Ac4 Ag3 Cu1 O4 S3 Se1 in Cm, #8; HSE06; calculated bandgap: 2.21 eV
NaHCN2 in Pbcm, #57, neutral Va_{N} center (3-fold site), 40 atoms per supercell; SCAN+rVV10 (remark: doubtful); calculated largest Eg near the Fermi energy: 2.330 eV